{"compound": "cubic ScZrPtCu", "space_group": "F-43m", "method": "r2SCAN", "shear modulus [GPa]": 35.1, "Young's modulus [GPa]": 96.9, "Poisson ratio": 0.38, "density [g/cm³]": 9.25, "hydrostatic bulk modulus [GPa]": 137, "universal anisotropy index": 0.02}
{"compound": "Rb2W2O7", "space_group": "P21/c", "method": "r2SCAN", "shear modulus [GPa]": 32.5, "Young's modulus [GPa]": 81.6, "Poisson ratio": 0.26, "density [g/cm³]": 6.34, "hydrostatic bulk modulus [GPa]": 47.9, "universal anisotropy index": 1.3}
{"compound": "monoclinic PbV6O11", "space_group": "Cc", "method": "r2SCAN+U", "shear modulus [GPa]": 76.8, "Young's modulus [GPa]": 200, "Poisson ratio": 0.30, "density [g/cm³]": 5.92, "hydrostatic bulk modulus [GPa]": 162, "universal anisotropy index": 0.21}
{"compound": "tetragonal LaBi2O4Te", "space_group": "P4/mmm", "method": "r2SCAN", "shear modulus [GPa]": 27.8, "Young's modulus [GPa]": 72.2, "Poisson ratio": 0.30, "density [g/cm³]": 7.74, "hydrostatic bulk modulus [GPa]": 54.9, "universal anisotropy index": 1.7}
{"compound": "C8H16Cl2CuHg2N8", "space_group": "P-1", "method": "r2SCAN+rVV10", "shear modulus [GPa]": 5.3, "Young's modulus [GPa]": 14.1, "Poisson ratio": 0.34, "density [g/cm³]": 2.93, "hydrostatic bulk modulus [GPa]": 12.4, "universal anisotropy index": 2.0}
{"compound": "VRhIr6", "space_group": "P4/mmm", "method": "r2SCAN", "shear modulus [GPa]": 216, "Young's modulus [GPa]": 538, "Poisson ratio": 0.24, "density [g/cm³]": 19.5, "hydrostatic bulk modulus [GPa]": 350, "universal anisotropy index": 0.26}
{"compound": "orthorhombic Y3RuZn", "space_group": "Fmmm", "method": "r2SCAN", "shear modulus [GPa]": 16.5, "Young's modulus [GPa]": 45.5, "Poisson ratio": 0.38, "density [g/cm³]": 6.04, "hydrostatic bulk modulus [GPa]": 61.5, "universal anisotropy index": 6.2}
{"compound": "tetragonal Y2Ru5Al9", "space_group": "I4/mmm", "method": "r2SCAN", "shear modulus [GPa]": 97.8, "Young's modulus [GPa]": 241, "Poisson ratio": 0.23, "density [g/cm³]": 6.11, "hydrostatic bulk modulus [GPa]": 149, "universal anisotropy index": 0.07}